DFT results

Q: What does r2SCAN meta-GGA give for a NbAl2(10-11) slab [P63/mmc, #194]?
A: The surface energy is 1.64 J/m2.

Q: What does r2SCAN meta-GGA give for a Rh2TaGa(1 0 1) slab [I4/mmm, #139]?
A: The surface energy is 2.39 J/m2.

Task: estimate the RPBE result for a Sn4Se4Br(1 0 0) slab [I4/m, #87].
Answer: surface energy 0.01 J/m2

Task: estimate the r2SCAN meta-GGA result for a La12Y11BiO24(O2)12(1 1 -1) slab [Cm, #8].
Answer: surface energy 0.84 J/m2

Q: What does DFT (PBEsol) give for a ZrIrSn(20-21) slab [P-62m, #189]?
A: The surface energy is 1.64 J/m2.

Q: What does r2SCAN meta-GGA give for a Co3ZnN(1 0 0) slab [Pm-3m, #221]?
A: The surface energy is 1.82 J/m2.

Q: What does r2SCAN meta-GGA give for the (102) surface of Zn2AuGaO4 [I-42m] (remark: perhaps lowered by a distortion)?
A: The surface energy is 0.71 J/m2.

Task: estimate the r2SCAN meta-GGA result for a SrCa2CdO4(0 1 0) slab [Cmmm, #65].
Answer: surface energy 0.67 J/m2

Q: What does r2SCAN+rVV10 give for a CsAsSe3(0 1 1) slab [P21, #4] (remark: may be polar)?
A: The surface energy is 0.30 J/m2.

Task: estimate the r2SCAN+rVV10 result for an ordered PbSe0.25S0.75(12-38) slab [R-3m, #166].
Answer: surface energy 0.43 J/m2

Q: What does r2SCAN+rVV10 give for a LiCuInGaTe4(1 0 2) slab [I-4, #82]?
A: The surface energy is 0.48 J/m2.

Task: estimate the r2SCAN meta-GGA result for a Ba8AgTa7O16N8(0 0 1) slab [P4mm, #99].
Answer: surface energy 1.01 J/m2

Task: estimate the r2SCAN meta-GGA result for the (130) surface of RuNbO4 [Cmmm].
Answer: surface energy 1.14 J/m2

Q: What does DFT (PBEsol) give for a HfCuGe(1 1 4) slab [I4/mmm, #139]?
A: The surface energy is 2.02 J/m2.

Task: estimate the r2SCAN meta-GGA result for a Ba6La2Ga4O15(0 2 1) slab [Cc, #9].
Answer: surface energy 0.90 J/m2

Task: estimate the r2SCAN meta-GGA result for a SrCu2Si2(1 0 3) slab [I4/mmm, #139].
Answer: surface energy 1.00 J/m2

Q: What does r2SCAN meta-GGA give for the (0001) surface of LiPt [P-6m2]?
A: The surface energy is 1.24 J/m2.

Q: What does DFT (PBEsol) give for a C49 zirconium disilicide(0 1 0) slab?
A: The surface energy is 1.91 J/m2.

Task: estimate the r2SCAN meta-GGA result for an AlB15As8P8(2 0 -1) slab [C2, #5] (remark: may be polar).
Answer: surface energy 1.79 J/m2

Task: estimate the r2SCAN meta-GGA result for a Ce3GeTe2(1 3 0) slab [C2/m, #12].
Answer: surface energy 0.91 J/m2

Task: estimate the r2SCAN meta-GGA result for an ordered Hf0.25Zr0.75O2(1 -1 2) slab [P-1, #2].
Answer: surface energy 1.38 J/m2

Task: estimate the r2SCAN meta-GGA result for a Co2NiGe2(0 1 3) slab [Pmma, #51].
Answer: surface energy 1.65 J/m2

Q: What does r2SCAN+rVV10 give for a SrCa2O3(10-12) slab [P-3m1, #164]?
A: The surface energy is 0.83 J/m2.

Task: estimate the r2SCAN meta-GGA result for the (1-20) surface of Er4Zr3O12 [P-1].
Answer: surface energy 1.15 J/m2